First-principles data

- a-InGaZnO (In:Ga:Zn = 2:1:2), Zn atom (neighbours O at 1.90 and 1.99 Å; H at 1.69 Å; nearest metal In at 2.77 Å; 1.69 Å from the defect) at an O vacancy holding one H (charge 0; as H on metal; the missing O was bonded to 2 In and 1 Zn; nearest metals Zn at 1.8 Å, In at 2.2 Å, In at 2.3 Å, Zn at 2.9 Å and Ga at 3.5 Å): LAK on r2SCAN geometries (remark: not checked against measurements; a learned potential made the glass; it may ionize in a larger cell; the isotropic part lacks core polarization; this form is never the stable one in HSE06) a_iso(⁶⁷Zn) 244 MHz, smallest-magnitude ⁶⁷Zn A-tensor principal component 231 MHz, intermediate-magnitude principal value of the ⁶⁷Zn hyperfine tensor 233 MHz, largest-magnitude ⁶⁷Zn A-tensor principal component 268 MHz
- amorphous gallium-zinc oxide (2:1 Ga:Zn), Zn atom (neighbours O at 1.93, 1.95 and 1.96 Å; nearest metal Zn at 2.86 Å; 1.76 Å from the defect) at an O vacancy (charge +1; the missing O was bonded to 2 Ga and 2 Zn; nearest metals Zn at 1.8 Å, Zn at 1.8 Å, Ga at 2.1 Å, Ga at 2.4 Å and Ga at 3.5 Å): r2SCAN meta-GGA (remark: not checked against measurements; a learned potential made the glass; the isotropic part lacks core polarization; this form is never the stable one in HSE06) a_iso(⁶⁷Zn) 98.0 MHz, smallest-magnitude ⁶⁷Zn A-tensor principal component 91.0 MHz, intermediate-magnitude principal value of the ⁶⁷Zn hyperfine tensor 93.0 MHz, largest-magnitude ⁶⁷Zn A-tensor principal component 111 MHz
- a-InGaZnO4 at a low density of 5.53 g/cm³, Zn atom (neighbours O at 1.86, 1.96 and 2.04 Å; nearest metal Ga at 2.76 Å; 2.26 Å from the defect) at an O vacancy with one H 2.6 Å away (charge 0; as H on metal; the missing O was bonded to 1 Ga and 3 Zn; the metals nearest to the vacant site are Ga at 2.0 Å, Zn at 2.3 Å, Zn at 2.6 Å, Zn at 2.8 Å and Zn at 3.3 Å): HSE06 on r2SCAN geometries (remark: not checked against measurements; a learned potential made the glass; the structure isn't a minimum in HSE06; it may ionize in a larger cell; the isotropic part lacks core polarization; this form is never the stable one in HSE06) a_iso(⁶⁷Zn) 149 MHz, smallest-magnitude ⁶⁷Zn A-tensor principal component 143 MHz, intermediate-magnitude principal value of the ⁶⁷Zn hyperfine tensor 144 MHz, largest-magnitude ⁶⁷Zn A-tensor principal component 160 MHz
- amorphous indium-zinc oxide (1:5 In:Zn), Zn atom (neighbours O at 1.86, 1.94 and 1.98 Å; nearest metal Zn at 2.62 Å; 2.21 Å from the defect) at an O vacancy with one H 2.7 Å away (charge 0; as H on metal; the missing O was bonded to 1 In and 2 Zn; the metals nearest to the vacant site are In at 1.7 Å, Zn at 2.2 Å, Zn at 2.5 Å, Zn at 2.6 Å and Zn at 3.1 Å): LAK on r2SCAN geometries (remark: not checked against measurements; a learned potential made the glass; the isotropic part lacks core polarization; this form is never the stable one in HSE06) a_iso(⁶⁷Zn) -0.6 MHz, smallest-magnitude ⁶⁷Zn A-tensor principal component -5.0 MHz, intermediate-magnitude principal value of the ⁶⁷Zn hyperfine tensor -8.5 MHz, largest-magnitude ⁶⁷Zn A-tensor principal component 11.7 MHz
- a-InGaZnO (In:Ga:Zn = 1:3:6), Zn atom (neighbours O at 1.90, 1.96 and 1.98 Å; nearest metal Zn at 2.69 Å; 1.9 Å from the defect) at an O vacancy holding one H (charge 0; as H on metal; the missing O was bonded to 1 Ga and 3 Zn; nearest metals Zn at 1.5 Å, Zn at 1.9 Å, Zn at 2.3 Å, Ga at 2.5 Å and In at 3.6 Å): HSE06 on r2SCAN geometries (remark: not checked against measurements; a learned potential made the glass; it may ionize in a larger cell; the isotropic part lacks core polarization; this form is never the stable one in HSE06) a_iso(⁶⁷Zn) 250 MHz, smallest-magnitude ⁶⁷Zn A-tensor principal component 236 MHz, intermediate-magnitude principal value of the ⁶⁷Zn hyperfine tensor 241 MHz, largest-magnitude ⁶⁷Zn A-tensor principal component 274 MHz